First-principles data

crystal	space group	system	functional	remark	result
amorphous SiO₂ with a surface F density of 4.1 nm⁻²	-	MoCl5 adsorbed, 1.45 nm² cell	transition-state theory on HSE06-D3(BJ)//r2SCAN+rVV10	not checked against measurements; one patch of a glass that a learned potential made; the slab has a lower form	Arrhenius activation energy of molecular desorption (250 °C) 0.77 eV; log10 of the rate constant of molecular desorption in s⁻¹ (150 °C) 8.0; log10 of the rate constant of molecular desorption in s⁻¹ (250 °C) 9.7; log10 of the rate constant of molecular desorption in s⁻¹ (350 °C) 10.9; log10 of the rate constant of molecular desorption in s⁻¹ (450 °C) 11.8
gas-phase dissociative electron attachment e⁻ + EtCpH → C7H9⁻ (SMILES C[CH]C1=CC=CC1) + H	-	parent molecule: 1-ethylcyclopentadiene	B2GP-PLYP-D3(BJ)//ωB97X-D3(BJ)	not checked against measurements	thermochemical threshold energy at 0 K 2.78 eV
amorphous gallium-zinc oxide (1:1 Ga:Zn)	-	Ga atom (neighbours O at 1.83 and 1.89 Å; H at 1.56 Å; nearest metal Zn at 2.54 Å; 1.56 Å from the defect) with the most spin in its sphere at an O vacancy holding one H (charge 0; as H on metal; the missing O was bonded to 1 Ga and 2 Zn; nearest metals Ga at 1.6 Å, Zn at 1.7 Å, Zn at 2.3 Å, Ga at 3.2 Å and Ga at 3.4 Å)	HSE06 on r2SCAN geometries	a learned potential made the glass; this form is never the stable one in HSE06	net s spin on the atom (in its PAW sphere) 0.040 electrons; net p spin on the atom (in its PAW sphere) 0.123 electrons; net d spin on the atom (in its PAW sphere) 0.014 electrons
rutile cell of 8 TiO₂ formula units with 2 Ti replaced with Ga and 1 O atom removed	-	lowest arrangement found, (001) film at 0% biaxial strain, space group Cm, the ideal rutile cell's axes a ≤ b, single domain at 0 K and fixed strain	r2SCAN+rVV10 with PBEsol's Born charges and ε∞	this method missed its lab check; functionals disagree on whether it's polar; undoped rutile TiO2 comes out much too soft	permittivity between fields of ±1 MV/cm (normal to the film) 54.6; polarization induced by 1 MV/cm (normal to the film, in the stiffer sense) 4.63 μC/cm²; energy density stored at 1 MV/cm (normal to the film, in the stiffer sense) 2.28 J/cm³
amorphous In-Ga-Zn oxide (In:Ga:Zn = 10:1:1)	-	O atom (bonded to 4 In; 3.37 Å from the defect) at interstitial H (charge -1; as a hydroxyl; nearest metals In at 2.5 Å, In at 2.8 Å, In at 2.8 Å, Ga at 2.8 Å and Zn at 2.9 Å)	r²SCAN	not checked against measurements; a learned potential made the glass; it may ionize in a larger cell; metals trap two of the electrons, and in HSE06 such forms are almost never as stable as charge +1; includes a lasting rearrangement of the glass; without the cell's charged background, about 0.2 eV higher per unit of positive charge; with the core hole its sign may differ	initial-state O 1s binding-energy shift (relative to its element's mean in the defect-free film) -0.60 eV; initial-state O 1s binding-energy shift (relative to the same atom without the defect) -0.20 eV
substrate-free ZrO₂ film with a thickness of 8 cation layers, cut parallel to the (001) plane of the polar Pca21 crystal	-	polar axis c, with 2 H2O taken up on each face per 27 Å² cell, faces named by its polarization as cut	HSE06 on r2SCAN+rVV10 geometries	not checked against measurements; the film left that phase as it relaxed, and what it became depends on the search	excess energy per surface area (mean of both faces, relative to the crystal and free H2O at 0 K) -0.184 J/m²; energy relative to the bulk monoclinic (P21/c) phase and free H2O at 0 K 24.3 meV per cation
stack of amorphous Al2O3 on monolayer MoS2	-	interface 2	r2SCAN+rVV10	one small model of the interface; the same calculation in HSE06 missed its lab check	valence band offset (VBM of monolayer MoS2 less that of amorphous Al2O3) 0.65 eV; conduction band offset (CBM of amorphous Al2O3 less that of monolayer MoS2) 1.91 eV
gas-phase reaction HfCp(NMe2)3 + HF → HfF(NMe2)3 + CpH	-	-	CCSD(T)//PBE0-D3(BJ)	not checked against measurements	reaction enthalpy at 298 K -38.1 kJ/mol
clean TiN(100)	-	inhibitor layer of N,N-dimethylaniline (bound by PhNMe2 → C8H10N* + ½ H2), 1.78 nm² cell, 0.6 molecules per nm²	r2SCAN+rVV10	its electronic state is in doubt	fraction of the surface covered by the molecules' van der Waals spheres 0.24; diameter of the widest opening 10.1 Å; mean height of the molecules' top atoms above the surface 5.6 Å
e + Si(OSiH₃) → Si+ + SiH₃O- + e (ion-pair production, gas phase)	-	-	r2SCAN-D4//ωB97X-D3(BJ)	not checked against measurements	thermochemical threshold energy at 0 K 10.24 eV
gas-phase ion-pair formation e⁻ + Ir(C5Me5)(C2H4)2 → Ir(C5Me5)(C2H4)⁻ + C2H4⁺ + e⁻	-	-	r2SCAN-D4//ωB97X-D3(BJ)	not checked against measurements	thermochemical threshold energy at 0 K 11.61 eV
CH₄/m-HfO₂(-111) (clean surface)	-	coverage 0.76 per nm², intact	r2SCAN+rVV10	-	deformation energy of the surface 0.02 eV; deformation energy of the adsorbate 0.02 eV; interaction energy of the deformed adsorbate and surface -0.35 eV; nonlocal dispersion term of the adsorption energy -0.14 eV; zero-point energy change on adsorption 0.04 eV; highest harmonic wavenumber of the adsorbate 3151 cm-1
gas-phase dissociation AlCl(OtBu)⁻ → AlCl⁻ + OtBu	-	-	ωB97M-V//ωB97X-D3(BJ)	not checked against measurements	dissociation energy at 0 K 4.74 eV
amorphous In-Ga-Zn oxide (In:Ga:Zn = 3:1:2)	-	Zn atom (bonded to 5 O; 2.45 Å from the defect) at interstitial H (charge -1; as H on metal; nearest metals In at 1.7 Å, Zn at 2.4 Å, Zn at 2.4 Å, Zn at 2.5 Å and In at 2.8 Å)	HSE06 on r2SCAN geometries	such values missed their lab check; a learned potential made the glass; usually not the lowest form at this charge	quadrupole coupling C_Q of ⁶⁷Zn 27.3 MHz
TiAl₃	I4/mmm, #139	Hf(Ti) defect, rich limits set by the pure elements or spontaneous vacancies, ignoring other compounds	PBEsol on r2SCAN geometries	not checked against measurements	solution energy (Ti-rich, Hf from bulk Hf) 0.12 eV; solution energy (Al-rich, Hf from bulk Hf) -1.50 eV
reaction MoCl5* + Si* → MoCl4* + SiCl* on Si-terminated hexagonal MoSi2(10-11)	-	-	harmonic transition-state theory on RPBE//rev-vdW-DF2	the surface itself rearranges	log10 of the forward rate constant in s⁻¹ (200 °C, per site at unit coverages) 2.1; log10 of the forward rate constant in s⁻¹ (300 °C, per site at unit coverages) 4.0; log10 of the forward rate constant in s⁻¹ (400 °C, per site at unit coverages) 5.4; log10 of the backward rate constant in s⁻¹ (300 °C, per site at unit coverages) -3.1